r2SCAN meta-GGA gives a neutral Nb vacancy in Nb4GaS8 [F-43m] (26-atom cell, from the pure elements) (remark: doubtful: it includes the strain energy of another functional's geometry) a formation energy of 3.70 eV.
optPBE-vdW gives rhombohedral VMo7 [R-3m, rhombohedral] a density of states within about 0.4 eV of the Fermi level of 0.595 states/eV per atom.